DFT results

PtCu<sub>3</sub> (Pm-3m), -1.2% isotropic strain within the (001) plane
functional: r²SCAN
computed VBM–CBM gap: 0.00 eV
experimental value: unstrained PtCu3 (ordered L1_2, Pm-3m): band gap = 0 eV (metallic, no gap)